subsurface interstitial N under the Mo(111) surface, the most weakly bound atom of an adsorbed layer of 5.8 N atoms/nm² (3 per cell), with the others left on the surface, most stable site up to 2.15 Å deep by RPBE on rescaled rev-vdW-DF2 geometries (remark: the same calculation in rev-vdW-DF2 missed its lab check on pure metals) => E − E(N on surface) 1.22 eV
interstitial N in the subsurface of Si/Ti-terminated Ti5Si3(0001), the most weakly bound atom of an adsorbed layer of 10.4 N atoms/nm² (5 per cell), with the others left on the surface, most stable site up to 2.15 Å deep by BEEF-vdW on rescaled rev-vdW-DF2 geometries (remark: the same calculation in rev-vdW-DF2 missed its lab check on pure metals; metastable, as a structure with one of the layer's atoms under the surface lies lower; reference state: metastable, as a structure with one of the layer's atoms under the surface lies lower) => E − E(N on surface) -3.20 eV